F19O5V6 in P1, triclinic | r2SCAN+U+rVV10 | mean Bader charge (V) 2.48 e | mean Bader charge (O) -0.74 e | mean Bader charge (F) -0.59 e